Computed values

## tetragonal YOF in P4/nmm, +4.5% shear strain between [110] and [001]
DFT-PBEsol results
remark: without LO-TO splitting
highest phonon wavenumber at q = 0 (without LO–TO splitting): 541 cm⁻¹

## BaTe3 in P-421m
DFT-PBEsol results
remark: without LO-TO splitting
highest phonon wavenumber at q = 0 (without LO–TO splitting): 148 cm⁻¹